First-principles data

1. Pt diffusion along the coincidence interface of Ru(0001) with Ti-terminated TiN(111), matched at 16:13 surface cells, rotated by 13.9°, TiN strained by 0.3% and 0.3%: DFT (PBEsol) (remark: the same calculation in r2SCAN missed its lab check; an idealized interface) migration barrier of the pair of substitutional Pt and a vacancy on Ru sites (along [2-1-10]) 2.51 eV, migration barrier of the pair of substitutional Pt and a vacancy on Ru sites (along [01-10]) 2.51 eV